First-principles data

NaHSe (Ama2)
functional: r²SCAN
atomic volume: 25.2 A^3/atom